Calculated properties

When the reaction N-H* + N-Mg(C5H5)* → (N)2Mg* + CpH (later ligand exchange; following N-H* + MgCp2 → N-Mg(C5H5)* + CpH; the grafted Mg is bonded to one N and two NH2 of the surface) on β-Si3N4(0001) terminated with 6.0 NH2 and 6.0 NH groups per nm² (lateral cell size 1.50 nm²) is calculated with r2SCAN+rVV10 (remark: this method missed its lab check on barriers), the activation barrier is 1.52 eV, the reverse barrier (from the adsorbed products) is 0.26 eV and the overall barrier (largest rise from any state to a later one, desorption included) is 1.90 eV.
We ran HSE06-D3(BJ)//r2SCAN+rVV10 with a ωB97M-V cluster correction on the reaction O-H* + B(OMe)3 → O-B(OMe)2* + MeOH (first ligand exchange) on α-cristobalite SiO2(101) at a hydroxyl coverage of 4.9 nm⁻² (one OH per silanol Si) (lateral cell size 1.63 nm²) (remark: r2SCAN+rVV10 missed its lab check on barriers) and found that its activation barrier (from the adsorbed state) is 1.27 eV, its transition-state energy (relative to the separated reactants) is 0.33 eV, its reverse barrier (from the adsorbed products) is 1.09 eV and its overall barrier (largest rise from any state to a later one, desorption included) is 1.27 eV.
When the reaction SnCl2(g) + H* → SnHCl2* (insertion in a surface bond) at a surface Ge atom on H-covered Ge(001)-2×1 (2.56 nm² cell) is calculated with rev-vdW-DF2//r2SCAN+rVV10 (remark: not checked against measurements; a lower path may exist), the activation barrier (from the adsorbed state) is 1.38 eV, the transition-state energy (relative to the separated reactants) is 0.72 eV, the reverse barrier is 1.15 eV and the overall barrier (largest rise from any state to a later one) is 1.38 eV.
When the reaction Sb(CH3)3(g) → Sb(CH3)2* + CH3* (dissociative adsorption; Sb(CH3)2 goes to the Si rest atom and CH3 to the Si adatom) at an adatom and the nearest rest atom (bare Si and bare Si) on adatom-reconstructed clean Si(111)-2×2 (lateral cell area of 1.54 nm²) is calculated with RPBE//r2SCAN+rVV10 (remark: r2SCAN+rVV10 missed its lab check on barriers; a spin crossing wasn't calculated; the path was followed in a higher electronic state; the surface has already gained unpaired spins), the activation barrier (from the adsorbed state) is 0.77 eV.